Calculated properties

Task: estimate the DFT (PBE) result for Pt2Lu7S2 in Imm2, #44.
Answer: formation energy -1.15 eV/atom

Task: estimate the DFT (r2SCAN) result for Tc2LaKO6 in Cmcm, #63.
Answer: formation energy -2.32 eV/atom

Task: estimate the DFT (r2SCAN) result for Al4Mo2La in I4/mmm, #139.
Answer: formation energy -0.32 eV/atom

Task: estimate the DFT (r2SCAN) result for Mn2TlF6 in Fm-3m, #225.
Answer: formation energy -2.69 eV/atom

Task: estimate the DFT (PBEsol) result for molybdenum(IV) oxide (MoO2) in Imm2, #44.
Answer: formation energy -1.86 eV/atom
In experiments on MoO2 (monoclinic, P21/c), the formation enthalpy is -586 kJ/mol (298 K).

Task: estimate the r²SCAN+D4 result for RhOF in Pmmn, #59.
Answer: formation energy -1.26 eV/atom

Task: estimate the r²SCAN+U result for IrNi3Li2O8 in C2/m, #12.
Answer: formation energy -1.27 eV/atom

Q: What does DFT (r2SCAN) give for W2HfC3 in P-3m1, #164?
A: The formation energy is -0.21 eV/atom.